Computed values

| formula | symmetry | theory | remark | YCuC–LuCuC mixing energy (P42/mmc endmembers as reference) [meV/atom] |
|---|---|---|---|---|
| YLuCu2C2 | Fmmm | LDA+SOC | doubtful: it includes the strain energy of another functional's geometry | 3.884 |